When SiH$_{2}$I$_{2}$(ads) on Si-terminated TiSi$_{2}$(111), C54 phase is calculated with r2SCAN+rVV10//rev-vdW-DF2 (remark: the same calculation in rev-vdW-DF2 missed its lab check; a pose with a barely broken bond is lower; some starts fell apart, so it may be short-lived), the binding energy to the surface (negative if bound) is -0.50 eV and the ΔE$_{form}$ with HI, SiH$_{4}$ and H$_{2}$ gases as the energy reference is -1.91 eV.
We ran harmonic transition-state theory on rev-vdW-DF2 on Cu* + Al(CH$_{3}$)$_{3}$I* → Cu(CH$_{3}$)* + Al(CH$_{3}$)$_{2}$I* on Al-terminated θ-CuAl$_{2}$(001) (remark: this method missed its lab check on barriers; only an estimate, as no saddle converged) and found that its 300 °C reverse rate constant per site at unit coverages, log10(k/s⁻¹) is 0.5.
We ran HSE06 (partly with r2SCAN force constants) + T-matrix and Boltzmann transport on Zn-site Sn (Sn$_{Zn}$) in zinc oxide (ZnO) (q = +2, defect density 1×10²⁰ cm⁻³, without phonon-carrier scattering, orientational average) (remark: the same calculation in r2SCAN missed its lab check on dopants that give free carriers; the change in the bonds probably reaches beyond the atoms calculated) and found that its lattice thermal conductivity at 300 K with defect scattering from the mass difference only is 45.2 W/mK.
When O-site S (S$_{O}$) in bixbyite indium oxide in Ia$\bar{3}$ (in the q = +2 charge state) is calculated with r2SCAN (remark: such values missed their lab check), the initial-state chemical shift of the oxygen 1s binding energy for one atom 1.7 Å from the centre of the defect, referenced to the perfect lattice is 2.49 eV, the average initial-state O 1s core-level shift (CLS, binding-energy scale) from pristine bulk for 2 atoms in the shell 3.0 Å from the defect center, lower in value of the shell's 2 environments is 0.60 eV, the initial-state ΔE$_{B}$(O 1s) w.r.t. perfect crystal (one atom at r = 3.0 Å from defect center, higher-valued of 2 site types at this r) is 0.74 eV, the O 1s binding energy shift from the defect-free crystal in the initial-state approximation, for one atom 3.3 Å from the defect centre (lower value of 2 site types at this distance) is 1.00 eV, the initial-state ΔE$_{B}$(O 1s) w.r.t. perfect crystal (one atom at r = 3.3 Å from defect center, higher-valued of 2 site types at this r) is 1.09 eV and the initial-state O 1s BE shift vs. the perfect crystal (avg. of 2 atoms, 3.4 Å from defect center) is 0.78 eV.
When an O atom (bonded to 1 In, 1 Ga and 1 Zn; to 1 In, 1 Ga and 2 Zn without the defect; 2.83 Å from the defect) at an O vacancy holding one H (charge +1; as H on metal; the missing O was bonded to 1 In and 2 Zn; nearest metals Zn at 1.5 Å, Zn at 1.6 Å, In at 2.5 Å, Ga at 2.9 Å and Zn at 3.4 Å) in InGaZnO$_{4}$ in a low-density amorphous state at 5.53 g/cm³ is calculated with LAK on r2SCAN geometries (remark: such values missed their lab check; a learned potential made the glass; the sign means little, as η is near 1), the ¹⁷O NMR quadrupolar coupling parameter C_Q is 3.07 MHz.
When C at an interstitial position in the asymmetric Σ33 interface between ($\bar{2}$ $\bar{1}$3 5)- and ($\bar{3}$ $\bar{3}$ 2)-faced bcc Mo grains, 33.6° misorientation (site ranked 24 of 76 by stability with a machine-learned interatomic potential (1 = most stable), 0.72 solute atoms/nm²) is calculated with PBEsol (remark: not checked against measurements), the segregation energy E$_{seg}$, referenced to the lowest-energy site in bulk Mo (negative means segregation is favorable) is -1.53 eV.
When the gas-phase dissociative ionization e⁻ + SiMe(NHMe) → SiMe + NHMe⁺ (rearranged) + 2 e⁻ is calculated with B2GP-PLYP-D3(BJ)//ωB97X-D3(BJ) (remark: not checked against measurements), the E$_{th}$ (thermochemical, 0 K) is 10.24 eV.
We ran PBEsol on a single aluminum atom adsorbed on the Al-terminated (110) facet of Al$_{3}$Nb in the D022 phase (most stable termination, unreconstructed) (remark: not checked against measurements) and found that its effective formation energy (stoichiometric bulk reference, 300 °C) is 0.60 eV.
When the reaction of F⁻ with the Ge(GeH$_{3}$)$_{3}$–H cluster model of Ge that breaks the Ge–H bond in water (explicit solvation by 3 extra waters, 1 molar etchant, direct channel, not via an adduct) is calculated with ωB97M-V/C-PCM//B3LYP-D4 (remark: this method missed its lab check; the change with temperature is unreliable; ωB97M-V's barriers for Ge and SiGe are far above those from measured etch rates), the common logarithm of the transition-state theory (TST) rate per bond per second in 1 molar etchant at 80 °C is -14.8.
We ran ωB97M-V//ωB97X-D3(BJ) on the gas-phase ion-pair formation e⁻ + ZnCl(NSi2H6) → ZnCl⁻ + NSi2H6⁺ (rearranged) + e⁻ (remark: not checked against measurements) and found that its E$_{th}$ (thermochemical, 0 K) is 7.44 eV.
When the reaction TiCl* + F* + SiCl4(g) → TiCl2* + SiFCl3(g) at a top Ti atom (originally bonded to 4 O and 2 F) on fluorinated anatase TiO2(101), with 10.3 F per nm² (1.16 nm² cell) is calculated with r2SCAN+rVV10 (remark: not checked against measurements; a state may be metastable), the reaction energy of the ligand's uptake is -0.16 eV.
We ran PBEsol on rescaled r2SCAN geometries on an unsupported 1.1-nm-thick nanosheet with (111) faces, made of rhodium (Rh) in Fm$\bar{3}$m (thickness: 5 atomic layers, top-side adsorbate: ordered Cl at 8 atoms/nm², temperature: 300 K, transport direction: [1$\bar{2}$1]) (remark: not checked against measurements; the adsorbed atoms are so close that they probably repel and overlap) and found that its ballistic conductance per unit width is 22.1 G₀/nm, its ballistic conductance per unit area is 1.57 ×10¹⁵ S/m², its area-normalized ballistic conductance relative to bulk is 0.675 and its conductivity relative to bulk at the same constant relaxation time is 0.484.
We ran LAK on filled skutterudite LaOs$_{4}$P$_{12}$ in Im$\bar{3}$ (relaxed using the r2SCAN functional) and found that its ρ₀λ product (constant mean free path approximation) is 42.9 ×10⁻¹⁶ Ω m².
When the reaction [C6H5S]* + HfCl4 → Cl* + [C6H5S]HfCl3 at a full inhibitor layer of benzenethiol (bound by PhSH + OH* → C6H5S* + H2O; 4.2 per nm²), less one molecule per cell, on a-HfO$_{2}$ slab with 6.7 surface OH per nm² (simulation cell cross-section 1.19 nm²) is calculated with HSE06-D3(BJ)//r2SCAN+rVV10 (remark: not checked against measurements; one patch of a glass that a learned potential made), the reaction energy to the fully separated products, referenced to the separated reactants is 0.23 eV.
We ran r2SCAN on HSE06 geometries on Hf-site La (La$_{Hf}$) in ordered Hf$_{0.5}$Zr$_{0.5}$O$_{2}$ in Pc (polar orthorhombic phase, Hf and Zr in alternate (001) planes, charge +2, spin 3/2, about C1 symmetry, nucleus: O with 2 Hf at 2.14 to 2.19 Å, 1 O at 2.29 Å and 1 Zr at 2.31 Å, with the most spin) (remark: a lower, rearranged state exists; the defect's images may have set the spin's place) and found that its ¹⁷O quadrupole coupling constant is -8.06 MHz and its net unpaired spin inside the atomic Voronoi polyhedron is 0.565 electrons.
When the Mg-B pair (Mg on Cu's site and interstitial B) in Cu in Fm-3m (108-site supercell, 2.90 Å apart, sharing 3 host neighbours, B beside 6 Cu) is calculated with r2SCAN, the minimum B-Cu distance is 1.94 Å.